Calculated properties

Calculations on a zinc-on-tin substitution in tetragonal rutile tin dioxide (charge +2, spin 2, about C2v symmetry, nucleus: Sn with 6 O at 2.02 to 2.19 Å, 3.72 Å from the atom with the most spin, mean of 4 alike) with DD-PBE0 on HSE06 geometries (remark: a lower, rearranged state exists; the isotropic part lacks core polarization) yield an isotropic ¹¹⁹Sn hyperfine coupling a of 30.1 MHz and an axial ¹¹⁹Sn hyperfine coupling b (A∥ = a + 2b) of 1.26 MHz.
With r2SCAN meta-GGA, we obtain for a carbon-on-nitrogen substitution in sinoite (disilicon dinitride oxide) (spin state with total moment 1 μB for defect charge 0 and 0 μB for defect charge -1) (remark: such values missed their lab check) a relaxation energy (charge 0, from the geometry of charge -1) of 0.92 eV, a Huang Rhys factor (charge 0, from the geometry of charge -1) of 13, an effective phonon energy (charge 0, along the 0/-1 configuration coordinate) of 62 meV, a relaxation energy (charge -1, from the geometry of charge 0) of 0.95 eV, a Huang Rhys factor (charge -1, from the geometry of charge 0) of 13 and an effective phonon energy (charge -1, along the 0/-1 configuration coordinate) of 65 meV.
With ωB97M-V/C-PCM//B3LYP-D4, we obtain for the breaking of the Ge-Se bond in a cluster model of GeSe, GeH2(OH)-SeGeH3, on reaction with H3PO4 in the aqueous phase (3 extra explicit H2O, [etchant] = 1 M, direct route, no adduct) (remark: this method missed its lab check; the change with temperature is unreliable; rough, as its top isn't a saddle) a log10 of the Eyring rate per bond in s⁻¹ (80 °C, 1 mol/L of etchant) of -1.2 and a log10 of the Eyring rate per bond in s⁻¹ (160 °C, 1 mol/L of etchant) of -0.5.
Calculations on an arsenic-on-magnesium substitution in ordered Mg0.75Cd0.25Te [P-43m] (chemically ordered alloy) with r²SCAN+rVV10 yield a Bader charge of the As atom (defect charge +1) of 0.31 e, a Bader charge of the As atom (defect charge 0) of 0.17 e, a Bader charge of the As atom (defect charge -1) of -0.22 e and a Bader charge of the As atom (defect charge -2) of -0.71 e.